compound  symmetry  case  theory  remark  defect formation energy at mid-gap [eV]  most stable charge state with the Fermi level at midgap [e]
ordered AlSb₀.₇₅As₀.₂₅  #215  chlorine substitutional on antimony, ordered structure, atoms exchanged with the bulk elements  rev-vdW-DF2 with HSE06 band edges  not checked against measurements  0.02  0.00
ordered Ga₀.₇₅Al₀.₂₅P  #215  cobalt substitutional on gallium, ordered structure, atoms exchanged with the bulk elements  rev-vdW-DF2 with HSE06 band edges  not checked against measurements  1.49  -1